| compound | space group | system | theory | result |
|---|---|---|---|---|
| Pt₂NiCu₉ | P4/mmm | - | EAM (force field) | elastic constant C44 88.03 GPa |
| Ta2W2CN3 | Cmm2 | neutral N vacancy (next to 4 Ta and 2 W), 32-atom cell | LDA | mean outward shift of the defect site's first shell of neighbours -0.001 Å; largest shift of a host atom 0.051 Å |
| indium metal | R-3m | - | PBE | density of states within about 0.2 eV of the Fermi level 0.416 states/eV per atom; mean Fermi velocity 14.74 10⁵ m/s |
| AlGa3O6 | Cm | - | MACE-MPA-0+D3(BJ) (machine-learned potential) | formation energy -2.38 eV per atom |